First-principles data

- (11$\bar{2}$0) BaIr surface (P6$_{3}$/mmc, No. 194), 7.9 Å slab: r2SCAN+SOC (remark: doubtful) D(E) averaged from about 0.2 eV below to about 0.2 eV above E$_{F}$ 0.575 states/eV per atom